DFT results

Calculations on VCr3Ga2C2 (P3m1, no. 156) with r²SCAN yield a net magnetic moment of 0.00 μB/atom. With r²SCAN, we obtain for SnMo6S8 Chevrel phase a net magnetic moment of 0.00 μB/atom. With r2SCAN+rVV10, we obtain for LaB2O4Cl (P-1, no. 2) a net magnetic moment of 0.00 μB/atom. With r²SCAN, we obtain for Cs3Mg2F7 (I4/mmm, no. 139) a net magnetic moment of 0.00 μB/atom. Calculations on Sr7CuZr8(BO3)16 (P1, no. 1) with r2SCAN0 (remark: the magnetic order is undecided) yield a net magnetic moment of 0.01 μB/atom. With r²SCAN, we obtain for CaFe2O4-type BaHo2O4 (remark: 4f moments left out) a net magnetic moment of 0.00 μB/atom. Calculations on Heusler MgNi2In (Fm-3m) with r²SCAN yield a net magnetic moment of 0.00 μB/atom. With r2SCAN+U, we obtain for FeMo7(P2O7)8 (P-1) (remark: the magnetic order is undecided) a net magnetic moment of 0.10 μB/atom. Calculations on NaBa2IO6 (Fm-3m) with r2SCAN+rVV10 yield a net magnetic moment of 0.00 μB/atom. With r2SCAN+rVV10, we obtain for In24IrAs7Se24 (Cm, no. 8) a net magnetic moment of 0.00 μB/atom. With HSE, we obtain for grattarolaite (Fe3O3(PO4)) a net magnetic moment of 0.00 μB/atom. With r2SCAN+rVV10, we obtain for ZrCu5 (F-43m, no. 216) a net magnetic moment of 0.00 μB/atom.